Simulation summary

Within RPBE-D3//r²SCAN+rVV10, InMe3 adsorbed on GaAs(100)-(2×2), ending in As dimers with one H each (coverage 0.78 per nm², reacted: split into InC2H6 (on As) and CH3 (on As), 1 In-C bond opened) (remark: not checked against measurements; other products may be lower) is found to have an adsorption energy of the reacted state relative to the gas-phase molecule (negative if exothermic) of -1.55 eV.

Within DD-r²SCAN, a Zn-on-B substitution in BN [F-43m] (net spin moment: 1 μB for charge 0, 0 μB for charge -1) (remark: such values missed their lab check) is found to have a lattice relaxation energy in charge state 0, starting from the relaxed structure of charge state -1 of 0.39 eV, a Huang–Rhys factor on the q = 0 potential energy surface, starting from the q = -1 structure of 3.7, a 1D effective phonon energy ħΩ, charge 0, 0/-1 CCD of 87 meV, a lattice relaxation energy in charge state -1, starting from the relaxed structure of charge state 0 of 0.45 eV, a Huang–Rhys factor on the q = -1 potential energy surface, starting from the q = 0 structure of 4.0 and a 1D effective phonon energy ħΩ, charge -1, 0/-1 CCD of 98 meV.

polar orthorhombic HfO₂ (space group Pca2_1) with 3.12% of the cations replaced by Sr and 3.12% by Mo (zero external stress, one Hf₃₀SrMoO₆₄ SQS supercell, one domain, index 1 for the long axis and 3 for the polar axis, pointing along P relative to fluorite) was studied in r²SCAN+rVV10, where its clamped-ion piezoelectric constant e33 equals 0.62 C/m², its ionic contribution to the piezoelectric coefficient e33 equals -2.16 C/m² and its clamped-ion C33 equals 446 GPa.

Within HSE06 ΔSCF on r²SCAN geometries, a Ga atom (neighbours O at 1.85, 1.91, 2.04 and 2.09 Å; H at 1.62 Å; nearest metal In at 3.07 Å; 1.62 Å from the defect) at an O vacancy holding one H (charge -1; as H on metal; the missing O was bonded to 2 In and 1 Ga; nearest metals Ga at 1.9 Å, In at 2.3 Å, In at 2.3 Å, In at 3.3 Å and In at 3.5 Å) in non-crystalline In–Ga–Zn oxide with [In]:[Ga]:[Zn] = 3:2:1 (remark: not checked against measurements; a learned potential made the glass; it may ionize in a larger cell; metals trap two of the electrons, and in HSE06 such forms are almost never as stable as charge +1; without the cell's charged background, about 0.2 eV higher per unit of positive charge) is found to have a Ga 2p binding energy relative to the average for gallium in the defect-free film of -0.26 eV.

Ga on Mg's site next to Sc on Mg's site in MgO [Fm-3m] (charge 0, atom: O with 4 Mg at 1.90 to 2.15 Å, 1 Sc at 2.11 Å and 1 Ga at 2.47 Å, 2.1 Å from the defect) was studied in HSE06 ΔSCF on r²SCAN geometries (remark: such values missed their lab check), where its O 1s core-electron binding energy shift (ΔCEBE) relative to the pristine lattice equals -0.91 eV.

Within RPBE//rev-vdW-DF2, the reaction HCl* + O* → OH* + Cl* on Al/Cu-terminated η2-CuAl(001) (axes b < c < a) is found to have a reaction barrier referenced to the separately adsorbed reactants of 0.06 eV.

Mg on Al's site in InAlP2 [P-4m2] was studied in DD-RSH-CAM, where its shortest Mg–P bond length, q = 0 equals 2.49 angstrom and its Mg displacement from the ideal lattice site, charge state 0 equals 0.02 angstrom.

A C atom (bonded to 3 H and N; one of 6 alike) of intact adsorbed Ga(NMe2)3 on hydroxylated α-Al2O3(0001), with 15.3 bridging OH per nm² (coverage 0.73 per nm²) was studied in r²SCAN ΔSCF on r²SCAN+rVV10 geometries (remark: its lab check passed, but had no case like this), where its C 1s BE (vs. E_vac of the adsorbate-free surface, one-point calibration to experiment) equals 289.78 eV.

Within harmonic transition-state theory on RPBE//rev-vdW-DF2, the decomposition of CH₃CH₂I* to CH₂CH₂I* + H* over Rh(111) in the presence of coadsorbed cyclopentadienyl (Cp) at 1.9 nm⁻² (1.57 nm² surface supercell) (remark: only an estimate, as no saddle converged; further bonds break past the saddle; the reactant is unbound in this method, so this means little) is found to have a log10 of the rate constant of the forward reaction in s⁻¹ at 200 °C of 2.3, a log10 of the rate constant of the forward reaction in s⁻¹ at 300 °C of 4.1 and a log10 of the rate constant of the forward reaction in s⁻¹ at 400 °C of 5.3.

Within HSE06-D3(BJ)//r²SCAN+rVV10, the reaction Fe(HCOO)2* + HCOOH(g) → Fe(HCOO)3* + H* (on O) at a top Fe atom (originally bonded to 5 O) on bare α-Fe2O3(01-12) (1.35 nm² cell) (remark: not checked against measurements; a state may be metastable; the last uptake includes an O atom's return to its site) is found to have a reaction energy for uptake of the ligand of -1.41 eV.

Within r2SCAN, oxygen vacancy (V_O) close to the interface between amorphous Al₂O₃ and amorphous SiO₂ (0.9 Å into the amorphous SiO2 from interface 1, total charge 0, reaction: Si-Si + a free H atom → Si• + H-Si, or a bridge of H) (remark: one path at one site in one model; the start is hardly a minimum; the reactants have a lower arrangement; not checked against measurements) is found to have a relative energy of the initial state, neutral site plus free H atom as reference of -0.07 eV.

HBr adsorbed on Cl-terminated Ge(111), with one Cl on each top Ge atom (molecularly adsorbed at 0.80 per nm²) was studied in ωB97M-V//r²SCAN+rVV10 (remark: not checked against measurements), where its E_ads (negative for stable adsorption) equals -0.16 eV.

the gas-phase abstraction TS connecting the reactants In(CH₃)₃ + NH₂ to the products In(CH₂)(CH₃)₂ + NH₃ (doublet-state reaction) was studied in ωB97X-D3(BJ), where its length of the breaking C–H bond equals 1.36 angstrom, its MBO of the breaking C–H bond equals 0.56, its length of the forming N–H bond equals 1.38 angstrom and its N–H Mayer bond order (forming bond) equals 0.38.

a wurtzite ZnO(0001) capacitor with short-circuited Cu(111) electrodes (8-cation-plane slab, fcc Cu epitaxially strained to the slab, atomically abrupt contacts, no domain walls) was studied in PBEsol on r²SCAN+rVV10 geometries (remark: the same calculation in r2SCAN+rVV10 missed its lab check; sensitive to the k-mesh; a band edge is near the Fermi level in r2SCAN+rVV10, so carriers may spill into the film; includes any change in the interface's bonding), where its ferroelectric modulation of the electron barrier height (polarisation away from minus towards the electrode) equals -0.41 eV.

Within BEEF-vdW on rev-vdW-DF2 geometries, an ordered monolayer of the carboxylic acid C7HF5O2 (R-COOH → RCOO* + H*, R = pentafluorophenyl, H* on a surface anion) on bare monoclinic HfO2(-111) (2.29 molecules per nm², 1 per cell) (remark: this kind of calculation missed its lab check; such changes were mostly too negative) is found to have a ΔΦ (vacuum level shift, no band bending) of -0.47 eV.

Within HSE06 on r²SCAN geometries, an H atom (neighbours In at 1.80 Å (which has 3 O), In at 2.05 Å (4 O); nearest O at 2.25 and 2.74 Å) at an O vacancy holding one H (charge -1; as H on metal; the missing O was bonded to 4 In; nearest metals In at 1.5 Å, In at 2.1 Å, In at 2.2 Å, In at 2.5 Å and Zn at 3.7 Å) in amorphous In-Ga-Zn oxide (In:Ga:Zn = 5:1:6) (remark: such values missed their lab check, which had only other elements; a learned potential made the glass; it may ionize in a larger cell; metals trap two of the electrons, and in HSE06 such forms are almost never as stable as charge +1) is found to have a ²H quadrupole coupling constant C_Q of 0.057 MHz and an electric-field-gradient (EFG) asymmetry η of 0.14.

Within RPBE//rev-vdW-DF2, the reaction SiCl4* → SiCl3* + Cl* on Si-terminated tetragonal WSi2(112) precovered with 7.2 N per nm² (1.24 nm² cell) (remark: not checked against measurements; the surface itself rearranges) is found to have a ΔE of reaction with adsorbates at infinite separation of -1.17 eV.

Within r2SCAN, Si_Zr-Y_Zr in monoclinic ZrO₂ (lowest-energy structure taken separately for each charge) (remark: not checked against measurements) is found to have a trace of the relaxation volume tensor for q = -1, EF at the VBM of 12.5 Å3, a relaxation volume in charge state -1 with the Fermi level at the conduction band minimum of 12.4 Å3, a dE_f/dε_∥ ((001) biaxial strain, tension positive, charge state -1, EF = E_VBM) of 9 meV/% and a ∂E_form/∂ε for [100] uniaxial loading with free lateral relaxation, tensile strain positive, charge -1, Fermi energy at the VBM of -68 meV/%.

Si₂Cl₆(ads) → 2 SiCl₃(ads) on NiSi₂(111) (Si-terminated) with a preadsorbed Si coverage of 15.6 nm⁻² (1.15 nm² surface supercell) was studied in harmonic transition-state theory on rev-vdW-DF2 (remark: this method missed its lab check on clean surfaces' barriers; a lower path, on which other bonds change too, may exist; only an estimate, as no saddle converged; may be too fast, as any rise to the separated fragments isn't counted; further bonds break past the saddle), where its log10 of the rate constant of the forward reaction in s⁻¹ at 200 °C equals -7.7, its log10 of the rate constant of the forward reaction in s⁻¹ at 300 °C equals -3.7, its log10 of the rate constant of the forward reaction in s⁻¹ at 400 °C equals -0.9 and its common logarithm of the reaction probability per molecule striking the surface from the gas at 300 °C equals -17.2.

Within ωB97X-D3(BJ), gaseous V(SiMe3)Cl3 (name: trichloro(trimethylsilyl)vanadium) is found to have a zero-point energy EZP of 3.170 eV.

Within r²SCAN on HSE06 geometries, Ru_Ti in rutile TiO₂ (charge +3, spin 1/2, about Cs symmetry, nucleus: O with 1 Ru at 1.84 Å and 2 Ti at 2.11 to 2.14 Å, 1.84 Å from the atom with the most spin, mean of 4 alike) is found to have a nuclear quadrupole coupling constant of ¹⁷O of -3.51 MHz and a local spin population from Voronoi analysis of 0.065 electrons.

Ce_Al in wurtzite AlN [P6₃mc] (neutral spin-1/2 defects at 1×10²⁰ cm⁻³, direction-averaged) was studied in HSE06 (partly with r²SCAN force constants) + T-matrix and Boltzmann transport (remark: the same calculation in r2SCAN missed its lab check; leaves out scattering by the defect's spin or reorientation), where its phonon thermal conductivity at room temperature with mean free paths limited to 20 nm by boundary scattering equals 27.9 W/mK, its phonon thermal conductivity at room temperature with mean free paths limited to 100 nm by boundary scattering equals 54.7 W/mK and its phonon thermal conductivity at room temperature with mean free paths limited to 1000 nm by boundary scattering equals 77.9 W/mK.

Within PBE0-D4//rev-vdW-DF2, solid Ga2(C2H6NO)2(Et)4 (C2H6NO has SMILES NCC[O-]) (molecular solid, P21/c, 2 f.u. per primitive cell, assumed isostructural with the aluminum analogue) (remark: the same calculation in rev-vdW-DF2 missed its lab check on differences between like compounds; melting and decomposition are ignored; this method overstates metal-organics' vapor pressures, on average over tenfold; the molecule's bonding changes as it leaves the crystal) is found to have a decadic logarithm of the saturation pressure p_sat in Pa at 25 °C of -1.4, a decadic logarithm of the saturation pressure p_sat in Pa at 50 °C of 0.1, a decadic logarithm of the saturation pressure p_sat in Pa at 100 °C of 2.5, a decadic logarithm of the saturation pressure p_sat in Pa at 150 °C of 4.4 and a sublimation temperature at 1 Torr vapor pressure of 364 K.

Within r²SCAN+rVV10, a top Ni atom (originally bonded to 5 F) carrying 2 I (the surface has 2 F fewer) on NiF₂ (110) surface (surface unit cell of 1.20 nm²) is found to have an atoms-in-molecules (AIM) Bader charge of Ni of 1.18 e, a total Bader charge of the ligands of -0.69 e, an outward relaxation of the Ni atom of 0.82 angstrom, a shortest bond distance from the Ni atom to the surface of 1.95 angstrom and a number of unbroken bonds between the Ni atom and the surface of 3.

An O atom (bonded to 3 Co of the surface) of the adsorbed product of the step OH* → O* + H* (earlier: OH is adsorbed alone) on bare Co(0001) slab (surface coverage 1.19 nm⁻²) was studied in r²SCAN ΔSCF on r²SCAN+rVV10 geometries (remark: not checked against measurements; the product may have lower forms), where its shift in O 1s core ionisation energy (binding energy plus adsorbate-free surface work function) relative to oxygen attached to 2 H in H₂O gas equals -5.79 eV, its initial-state O 1s binding energy shift (vs. O bound to 2 H in gaseous H₂O, work function of the adsorbate-free surface added) equals 0.65 eV and its final-state (FS) term of the O 1s CLS (ref. O bound to 2 H in H₂O gas, adsorbate-free surface WF added) equals -6.44 eV.

Within G0W0@ωB97X-D3(BJ)//ωB97X-D3(BJ), gaseous RuOF3 (name: trifluorooxoruthenium) (remark: not checked against measurements) is found to have a vertical ionization energy from occupied level 1 (counted from the HOMO, degenerate levels as one) of 11.4 eV, a vertical ionization energy from occupied level 2 (counted from the HOMO, degenerate levels as one) of 11.7 eV, a vertical ionization energy from occupied level 3 (counted from the HOMO, degenerate levels as one) of 14.5 eV, a vertical ionization energy from occupied level 4 (counted from the HOMO, degenerate levels as one) of 14.8 eV, a vertical ionization energy from occupied level 5 (counted from the HOMO, degenerate levels as one) of 15.2 eV and a vertical ionization energy from occupied level 6 (counted from the HOMO, degenerate levels as one) of 15.6 eV.

The etch step *GaCl2 + Cl2(g) → *GaCl2-Cl + Cl (on 1 N), where Cl is shared with Ga (Cl2 splitting its Cl-Cl bond; once the site has reacted with 2 Cl2) on GaN(101̄0) (clean surface) (0.99 nm² supercell) was studied in r²SCAN+rVV10 (remark: the reference surface relaxed to a lower form; the saddle covers only a later part of the step; the site starts with other ligands than the equation's), where its calculated E_gap (thin slab, incl. surface states, TS) equals 1.39 eV.

Si_Hf-W_Hf in HfZrO₄ [Pc] (polar orthorhombic phase, Hf and Zr in alternate (001) planes, charge -1, spin 3/2, about C1 symmetry, nucleus: Zr with 7 O at 2.05 to 2.28 Å, 3.42 Å from the atom with the most spin) was studied in r²SCAN on HSE06 geometries (remark: hardly checked against measurements for such a metal; the isotropic part lacks core polarization; in a test radical the isotropic part was over 25% off the all-electron value), where its b(⁹¹Zr) (axial hf coupling, A∥ = a + 2b) equals -0.26 MHz.

Within r2SCAN, an O atom (bonded to 1 In, 1 Ga and 1 Zn; 3.07 Å from the defect) at interstitial H (charge +1; as a hydroxyl; nearest metals Ga at 2.3 Å, Zn at 2.3 Å, Zn at 2.7 Å, Ga at 2.8 Å and In at 3.0 Å) in low-density amorphous InGaZnO₄ (5.53 g/cm³) (remark: such values missed their lab check; a learned potential made the glass) is found to have a nuclear quadrupole coupling constant C_Q of ¹⁷O of 5.61 MHz and an electric-field-gradient (EFG) asymmetry η of 0.75.

Nb at the coincidence interface of Rh(111) with β-Si3N4(0001) (one solute atom per 1.56 nm², matched at 25:3 surface cells, rotated by 30°, Si3N4 strained by 2% and 2%) was studied in RPBE (remark: the same calculation in r2SCAN missed its lab check; an idealized interface, with no sites tried inside the Si3N4; the fracture surfaces are metastable), where its Rice-Wang strengthening energy per solute atom (positive = strengthening, negative = embrittling), solute remaining on the Rh surface equals 0.11 eV.

An N atom (bonded to 2 C and Si, and to Zn of the surface) of intact adsorbed SiMe3(NMe2) on fluorinated ZnO(101̄0) (wurtzite) with F at 11.9 per nm² (surface coverage 0.75 nm⁻²) was studied in PBEsol ΔSCF on r²SCAN+rVV10 geometries (remark: its lab check passed, but had no case like this; the surface is metastable, as it has a lower form; a bond of the surface opens), where its N 1s BE (vs. E_vac of the adsorbate-free surface, one-point calibration to experiment) equals 406.12 eV.

Within transition-state theory on r²SCAN+rVV10, the reaction N2H4(g) → N2H3* + H* (dissociative adsorption; N2H3 goes to the In adatom and H to the N rest atom) at an adatom and the nearest rest atom (bare In and bare N) on clean In-adatom InN(0001̄)-(2×2) surface (surface cell area 1.30 nm²) (remark: this method missed its lab check on barriers) is found to have a base-10 logarithm of the rate constant (s⁻¹) at 400 °C, with the adsorbed state as the initial state of 11.6, a base-10 logarithm of the rate constant (s⁻¹) at 550 °C, with the adsorbed state as the initial state of 11.8 and a base-10 logarithm of the rate constant (s⁻¹) at 700 °C, with the adsorbed state as the initial state of 12.0.